GdScO3 (gadolinium scandate) in P6_3/mmc, No. 194
functional: r2SCAN shifted to the HSE06 gap
direct optical absorption onset E_onset at 1 μm⁻¹: 5.82 eV
theoretical energy difference ΔE (absorption onset minus band gap): 1.01 eV
direct optical absorption onset E_onset at 10 μm⁻¹: 6.39 eV
absorption coefficient at 589 nm from direct transitions: 0.00 per μm
maximum theoretical PV efficiency for a 0.5-micrometer-thick absorber (direct absorption only): 0.0 %

SnCs4SiSe6 in Cm, No. 8
functional: r2SCAN+rVV10 shifted to the HSE06 gap
direct optical absorption onset E_onset at 1 μm⁻¹: 2.99 eV
theoretical energy difference ΔE (absorption onset minus band gap): 0.21 eV
direct optical absorption onset E_onset at 10 μm⁻¹: 3.63 eV
absorption coefficient at 589 nm from direct transitions: 0.00 per μm
maximum theoretical PV efficiency for a 0.5-micrometer-thick absorber (direct absorption only): 4.8 %

Rh2K3Cl9 in P6_3/mmc, No. 194
functional: r2SCAN+rVV10 shifted to the HSE06 gap
direct optical absorption onset E_onset at 1 μm⁻¹: 3.04 eV
theoretical energy difference ΔE (absorption onset minus band gap): 0.10 eV
direct optical absorption onset E_onset at 10 μm⁻¹: 4.58 eV
absorption coefficient at 589 nm from direct transitions: 0.00 per μm
maximum theoretical PV efficiency for a 0.5-micrometer-thick absorber (direct absorption only): 4.0 %

Fe2Sr3TeO9 in P-3c1, No. 165
functional: r2SCAN+U shifted to the HSE06 gap
direct optical absorption onset E_onset at 1 μm⁻¹: 4.15 eV
theoretical energy difference ΔE (absorption onset minus band gap): 0.09 eV
direct optical absorption onset E_onset at 10 μm⁻¹: 4.23 eV
absorption coefficient at 589 nm from direct transitions: 0.00 per μm
maximum theoretical PV efficiency for a 0.5-micrometer-thick absorber (direct absorption only): 0.0 %

InNbO4 (indium niobate) in Cmmm, No. 65
functional: r2SCAN shifted to the HSE06 gap
direct optical absorption onset E_onset at 1 μm⁻¹: 4.32 eV
theoretical energy difference ΔE (absorption onset minus band gap): 0.74 eV
direct optical absorption onset E_onset at 10 μm⁻¹: 5.13 eV
absorption coefficient at 589 nm from direct transitions: 0.00 per μm
maximum theoretical PV efficiency for a 0.5-micrometer-thick absorber (direct absorption only): 0.0 %

GaMnBaF7 in C2/c, No. 15
functional: r2SCAN+U shifted to the HSE06 gap
direct optical absorption onset E_onset at 1 μm⁻¹: 6.43 eV
theoretical energy difference ΔE (absorption onset minus band gap): 1.17 eV
direct optical absorption onset E_onset at 10 μm⁻¹: 8.69 eV
absorption coefficient at 589 nm from direct transitions: 0.00 per μm
maximum theoretical PV efficiency for a 0.5-micrometer-thick absorber (direct absorption only): 0.0 %

YHIBr in R3m
functional: r2SCAN+rVV10 shifted to the HSE06 gap
direct optical absorption onset E_onset at 1 μm⁻¹: 4.27 eV
theoretical energy difference ΔE (absorption onset minus band gap): 0.25 eV
direct optical absorption onset E_onset at 10 μm⁻¹: 4.34 eV
absorption coefficient at 589 nm from direct transitions: 0.00 per μm
maximum theoretical PV efficiency for a 0.5-micrometer-thick absorber (direct absorption only): 0.0 %

AmK3F7 in Cm, No. 8
functional: r2SCAN shifted to the HSE06 gap
direct optical absorption onset E_onset at 1 μm⁻¹: 3.56 eV
theoretical energy difference ΔE (absorption onset minus band gap): 0.03 eV
direct optical absorption onset E_onset at 10 μm⁻¹: 5.95 eV
absorption coefficient at 589 nm from direct transitions: 0.00 per μm
maximum theoretical PV efficiency for a 0.5-micrometer-thick absorber (direct absorption only): 0.3 %

Na3KRb2Br6 in C2/m, No. 12
functional: r2SCAN+rVV10 shifted to the HSE06 gap
direct optical absorption onset E_onset at 1 μm⁻¹: 5.43 eV
theoretical energy difference ΔE (absorption onset minus band gap): 0.02 eV
direct optical absorption onset E_onset at 10 μm⁻¹: 6.20 eV
absorption coefficient at 589 nm from direct transitions: 0.00 per μm
maximum theoretical PV efficiency for a 0.5-micrometer-thick absorber (direct absorption only): 0.0 %

CaZrO3 (calcium zirconate) in Pnma, No. 62
functional: r2SCAN shifted to the HSE06 gap
direct optical absorption onset E_onset at 1 μm⁻¹: 5.43 eV
theoretical energy difference ΔE (absorption onset minus band gap): 0.21 eV
direct optical absorption onset E_onset at 10 μm⁻¹: 5.73 eV
absorption coefficient at 589 nm from direct transitions: 0.00 per μm
maximum theoretical PV efficiency for a 0.5-micrometer-thick absorber (direct absorption only): 0.0 %

CaKRb2Cl5 in Immm, No. 71
functional: r2SCAN+rVV10 shifted to the HSE06 gap
direct optical absorption onset E_onset at 1 μm⁻¹: 6.00 eV
theoretical energy difference ΔE (absorption onset minus band gap): 0.27 eV
direct optical absorption onset E_onset at 10 μm⁻¹: 7.09 eV
absorption coefficient at 589 nm from direct transitions: 0.00 per μm
maximum theoretical PV efficiency for a 0.5-micrometer-thick absorber (direct absorption only): 0.0 %

Yb2LiF7 in Cmm2, No. 35
functional: r2SCAN shifted to the HSE06 gap
direct optical absorption onset E_onset at 1 μm⁻¹: 6.67 eV
theoretical energy difference ΔE (absorption onset minus band gap): 0.11 eV
direct optical absorption onset E_onset at 10 μm⁻¹: 6.67 eV
absorption coefficient at 589 nm from direct transitions: 0.00 per μm
maximum theoretical PV efficiency for a 0.5-micrometer-thick absorber (direct absorption only): 0.0 %